Calculations on cubic FeTi2S4 in Fd-3m, no. 227 with optB88-vdW yield an atomic volume of 18.2 A^3/atom.

Calculations on Hf2Ir2Co2InGa in P-4m2 (+2% biaxial strain in the (001) plane) with PET-OMat-S (machine-learned potential) yield an atomic volume of 16.4 A^3/atom.

With PET-OMat-S (machine-learned potential), we obtain for tetragonal Hf4MnFe3 in P4/mmm, no. 123 an atomic volume of 15.4 A^3/atom.

With DFT (r2SCAN), we obtain for SrMgO4 in C2 (+1% biaxial strain in the (100) plane) an atomic volume of 12.4 A^3/atom.

Calculations on orthorhombic Cu3In2Bi in Amm2, no. 38 (pressurized to 2.5 GPa) with DFT (r2SCAN) yield an atomic volume of 18.9 A^3/atom.

With DFT (r2SCAN), we obtain for Ba4CaTe5 in R-3m an atomic volume of 41.6 A^3/atom.

Calculations on rhombohedral In2B2Al3Sb7 in R3m, no. 160 with DFT (PBEsol) yield an atomic volume of 27.5 A^3/atom.

Calculations on rhombohedral SrBi2SnO6 in R3, no. 146 ((10-10)-plane biaxial strain: -1.6%) with PET-OMAD-S (machine-learned potential) yield an atomic volume of 15.3 A^3/atom.